DD-PBE0 on HSE06 geometries predicts that Ti-site Ga adjacent to an O vacancy in rutile (TiO₂) (charge 0, spin 1/2, about C1 symmetry, nucleus: Ti with 6 O at 1.84 to 2.06 Å, 2.82 Å from the atom with the most spin) (remark: hardly checked against measurements for such a metal; the defect's images may have set the spin's place; much of the isotropic part may be the PAW potential's error; the orbital term is left out, and may be large) has a ⁴⁷Ti Fermi contact term a_iso of 4.36 MHz. r2SCAN on HSE06 geometries gives Ti-site Re in tetragonal SrTiO₃ (I4/mcm) (charge +1, spin 1, about C1 symmetry, nucleus: Ti with 6 O at 1.90 to 2.00 Å, 3.91 Å from the atom with the most spin) (remark: hardly checked against measurements for such a metal; some of the distortion may be the host's own; in a test radical the isotropic part was over 25% off the all-electron value) a ⁴⁷Ti Fermi contact term a_iso of 1.12 MHz and an axial component of the ⁴⁷Ti hyperfine tensor, (A∥ − a_iso)/2 of -0.24 MHz.